Calculated properties

- low-density non-crystalline InGaZnO$_{4}$ (mass density 4.75 g/cm³), O atom (bonded to 1 In and 2 Ga at 1.84 to 2.14 Å), pristine structure from quench run 5: LAK on r2SCAN geometries (remark: such values missed their lab check; a learned potential made the glass) oxygen-17 quadrupolar coupling C_Q 2.70 MHz